Calculated properties

Within a collision-limit estimate on ωB97M(2)//PBE0-D3(BJ), the gas-phase reaction Al(tBu)Cl2 → AlCl2 + tBu (remark: not checked against measurements) is found to have a common logarithm of an upper bound on the high-pressure-limit rate constant in s⁻¹ at 200 °C of -14.2, a common logarithm of an upper bound on the high-pressure-limit rate constant in s⁻¹ at 300 °C of -8.4 and a common logarithm of an upper bound on the high-pressure-limit rate constant in s⁻¹ at 400 °C of -4.3.
Within PBE0-D3(BJ)//ωB97X-D3(BJ), gas-phase dissociative attachment (e + Ni(PF3)4 → PF3⁻ + Ni(PF3)3) (remark: not checked against measurements) is found to have a thermodynamic threshold (T = 0 K) of 1.78 eV.
Within RPBE, a 3-atom Mn cluster on bare TiN(111), ending in Ti (lowest form found, unreacted with the surface) (remark: the same calculation in r2SCAN+rVV10 missed its lab check; the program warned about an electronic state; the slab's magnetism may be an artefact) is found to have a cluster binding energy per atom vs. separated adatoms on the surface (positive = bound) of 0.24 eV, an energy cost of splitting off one atom as an isolated adatom of 0.70 eV and a per-atom atomization energy of the supported cluster, to free atoms and the bare surface of 2.96 eV.
An O atom (bonded to 3 In at 2.03 to 2.11 Å) in amorphous InGaZnO_x (In/Ga/Zn molar ratio 3/1/1) (quenched sample no. 3, free of defects) was studied in r2SCAN meta-GGA (remark: such values missed their lab check; a learned potential made the glass), where its C_Q(¹⁷O) equals 5.03 MHz and its EFG asymmetry parameter η equals 0.16.
Within r²SCAN+rVV10, the band of the C-C stretch of CH bonded to two C and Hf (2 modes per cell) at the reacting site after the step O-H* + HfCp(NMe2)3 → O-Hf(C5H5)(NMe2)2* + HNMe2 on α-cristobalite SiO2(101) slab bearing 4.9 single silanols (≡Si-OH) per square nanometer of surface (cell area 1.6 nm²) (remark: not checked against measurements; the product may have lower forms) is found to have an out-of-plane IR intensity per cell of 0.0 km/mol.
Within r²SCAN+rVV10, a free-standing ZrO2 slab (parent phase: monoclinic P21/c, orientation: (110), cation layers: 16) (clean surface) (remark: not checked against measurements) is found to have an average nearest-neighbour bond length in cation plane 1 counted inwards from the surface (mean of upper and lower faces) of 2.079 Å, an average nearest-neighbour bond length in cation plane 2 counted inwards from the surface (mean of upper and lower faces) of 2.137 Å, an average nearest-neighbour bond length in cation plane 3 counted inwards from the surface (mean of upper and lower faces) of 2.135 Å, an average nearest-neighbour bond length in cation plane 4 counted inwards from the surface (mean of upper and lower faces) of 2.141 Å, an average nearest-neighbour bond length in cation plane 5 counted inwards from the surface (mean of upper and lower faces) of 2.142 Å and an average nearest-neighbour bond length in cation plane 6 counted inwards from the surface (mean of upper and lower faces) of 2.143 Å.
Within optB88-vdW//r²SCAN+rVV10, MoO2Cl2 adsorbed on a full inhibitor layer of 3-hexyne (bound by hexyne → C6H9* + ½ H2; 3.4 per nm²), less one molecule per cell, on clean tungsten (110) surface (1.48 nm² supercell) (remark: not checked against measurements) is found to have an energy change on adsorption of the intact molecule (negative if bound) of -4.31 eV.
layered hexagonal (held flat) AlN with Ca on 4.17% of the cation sites and Hf on 4.17% of the cation sites (stress-free, one quasi-random Al44Ca2Hf2N48 cell) was studied in DFT-LDA (remark: the same calculation in HSE06 missed its lab check), where its theoretical bandgap (counting any defect levels) equals 2.75 eV.
the reaction MoO2(CH3)F* + H* → MoO2F* + CH4* on the Mo(110) surface was studied in harmonic transition-state theory on r²SCAN+rVV10//rev-vdW-DF2 (remark: the same calculation in rev-vdW-DF2 missed its lab check on barriers; the saddle is only one stage's, and another may be higher; DFT didn't follow the whole path), where its base-10 logarithm of the per-site forward rate constant in s⁻¹ at 200 °C and unit coverages equals 4.6, its base-10 logarithm of the per-site forward rate constant in s⁻¹ at 300 °C and unit coverages equals 6.2, its base-10 logarithm of the per-site forward rate constant in s⁻¹ at 400 °C and unit coverages equals 7.4 and its log10 of the reverse rate coefficient in s⁻¹ per surface site at 300 °C, for unit coverages of the reacting species equals 6.2.
Within ωB97M-V//ωB97X-D3(BJ), the gas-phase dissociation SiPhCl3⁺ → SiCl3⁺ + Ph (remark: not checked against measurements) is found to have a reaction energy for dissociation at 0 K of 2.95 eV.
gaseous Ni(dmamp) (name: (1-dimethylamino-2-methyl-2-propoxo)nickel) was studied in ωB97X-D3(BJ), where its r(Ni-O) equals 1.856 Å, its r(Ni-N) equals 2.017 Å and its N–Ni–O angle equals 96 degrees.
the (41-53) twin grain boundary in WC-structured WC was studied in r2SCAN meta-GGA (remark: not checked against measurements), where its W_sep (to plain, relaxed crystal faces) equals 4.39 J/m^2 and its work of separation of the perfect crystal along the grain boundary planes equals 8.44 J/m^2.
the gas-phase dissociation IrOCl3⁻ → IrOCl2⁻ + Cl was studied in ωB97M-V//ωB97X-D3(BJ) (remark: not checked against measurements; a ground state's spin is unsure), where its reaction energy for dissociation at 0 K equals 2.98 eV.
O-site vacancy in 1:2 In:Ga amorphous oxide (cation atomic ratio) (sample #1, 180 atoms) was studied in HISS (remark: a learned potential made the glass; not checked against measurements; a lower path may be missing), where its percolation threshold energy for long-range hopping above the most stable site, charge state +2 equals 1.65 eV.
Within HISS, a Si dangling bond with two Si back bonds and one O back bond near the Si(001)/SiO2 interface after H addition (d_int = 1.3 Å (in Si, from interface #1)) (remark: one site in one model; a lower structure may be missing; the same calculation in HSE06 missed its lab check) is found to have a passivation energy relative to H2 molecules (negative if exothermic) with the Fermi level at Si midgap of -1.44 eV.
An O vacancy (charge +1; the missing O was bonded to 2 In, 1 Ga and 1 Zn; nearest metals Ga at 1.8 Å, In at 2.0 Å, Zn at 2.4 Å, In at 2.7 Å and In at 3.6 Å) in amorphous In-Ga-Zn oxide (In:Ga:Zn = 5:1:6) was studied in HSE06 on r²SCAN geometries (remark: not checked against measurements; a learned potential made the glass; this form is never the stable one in HSE06), where its RMS field spread σB of the whole In, Ga and H EPR hyperfine pattern about its center of gravity equals 90.5 mT, its rms width of the whole ESR spectrum from In, Ga and H hyperfine coupling with the dominant nucleus omitted equals 48.0 mT and its spin PR (fraction of the ~160-atom supercell) equals 0.051.